First-principles data

1. Sr:Hf₀.₅Zr₀.₅O₂ in the antipolar Pbca phase, 3.12 cation% Sr, with compensating V_O on 1.56% of O sites, on a (001) polar-phase template at 0% epitaxial strain, in its own energetically favored orientation, one Zr₁₆Hf₁₅SrO₆₃ quasirandom configuration: HSE06 on r²SCAN+rVV10 geometries (remark: not checked against measurements) ΔE vs. polar Pca21 film -11.0 meV per formula unit
2. a shorted capacitor of tetragonal (P4mm) KNbO3 (001) between Ag(001) electrodes, 17 cation planes thick, ending in NbO2, fcc Ag strained to fit the film, started as one domain, polarity named as it started, at the interface that the polarization points toward: r²SCAN+rVV10 (remark: not checked against measurements; the film split into two opposed domains, so its polarization and field are only means) interplanar distance from the film's interfacial cation layer to the nearest electrode plane 2.71 Å, out-of-plane buckling of the electrode's atomic layer adjacent to the film 0.00 Å, net charge of the nearer electrode half by Bader partitioning, normalised to interface area 0.62 e/nm², Bader atomic charge averaged over the film's outermost O atoms -1.21 e, maximum vertical offset Δz of the film's O from its outermost cations (positive toward the electrode) 0.23 Å